Calculated properties

When intermetallic Ru$_2$CoAl$_3$ [Cmmm] is calculated with DFT-PBEsol, the Debye temperature from elastic wave velocities is 551.2 K.
We ran DFT-r2SCAN on Al$_3$Ga$_2$PAs$_4$ [Imm2] (at 0.5 GPa) and found that its calculated lowest direct band-gap energy E$_{dir}$ is 1.766 eV.
When ordered Sr$_{0.5}$Ca$_{0.5}$Cd [Amm2] is calculated with DFT-HSE06 (remark: doubtful: it includes the strain energy of another functional's geometry), the formation energy from the elements is -0.28 eV/atom.
When TiNbSi2 [Immm] (on the lattice of TiVSi2) is calculated with AM05, the density of electronic states g(E) within roughly 0.2 eV on either side of the Fermi level is 0.501 states/eV per atom and the ⟨v$_F$⟩ is 5.406 10⁵ m/s.
When ordered AlP$_{0.5}$As$_{0.5}$ [Pmc2$_1$] (+1.5% uniaxial strain along [100], other dimensions held) is calculated with DFT-PBEsol, the calculated lowest direct band-gap energy E$_{dir}$ is 1.551 eV.
When BaGaSi (barium gallium silicide) [P$\bar{6}$m2] is calculated with DFT-PBEsol, the room-temperature resistivity is 126.1 μΩ-cm.
We ran DFT-PBEsol on CrB-type YGe [Cmcm] (-3.6% uniaxial strain along [100]) (remark: without LO-TO splitting) and found that its highest-frequency Γ mode without LO–TO splitting is 216 cm⁻¹.
We ran PBE0 on ordered Ba$_{0.8}$Ca$_{0.2}$Te [I4/mmm] (+0.8% biaxial strain in the (110) plane) (remark: without LO-TO splitting) and found that its highest-frequency Γ mode without LO–TO splitting is 160 cm⁻¹.
When Al$_2$SiS [I$\bar{4}$2d] is calculated with AFQMC, the cohesive energy E$_c$ is 4.194 eV/atom.
When intermetallic YPtNi [Imma] is calculated with DFT-PBEsol, the compression modulus is 160 GPa.
We ran rVV10+U on intermetallic EuNiZnAl$_2$ [I4mm] and found that its volume is 19.2 Å^3/atom.
We ran SevenNet-0+D3(BJ) (machine-learned potential) on ordered Sr$_{0.5}$Ca$_{0.5}$I$_2$ [P2/m] (-2% biaxial strain in the (100) plane) and found that its strain-induced change in total energy is 2.655 meV atom⁻¹ and its avg. in-plane stress (+ = tension) is -0.485 GPa.
When MgCN$_2$ [Pnma] (at 6 GPa) is calculated with PET-OMat-S (machine-learned potential), the volume is 10.2 Å^3/atom.
When CsRb$_2$LaI$_6$ (cesium rubidium lanthanum iodide) [R3] is calculated with DFT-PBEsol, the Hill-averaged shear modulus G$_H$ is 2.20 GPa, the Young's modulus (Voigt–Reuss–Hill average) is 6.07 GPa, the c$_{11}$ is 13.71 GPa, the c$_{12}$ is 9.97 GPa, the c$_{13}$ is 6.74 GPa and the c$_{33}$ is 7.96 GPa.
When Ti$_2$N (titanium nitride) [Pmmn] (on the lattice of Mo2N) is calculated with r2SCAN+SOC, the density of electronic states g(E) within roughly 0.2 eV on either side of the Fermi level is 0.869 states/eV per atom.
We ran DFT-HSE06 on Sb$_2$S$_5$ [C2/c] and found that its volume is 26.0 Å^3/atom.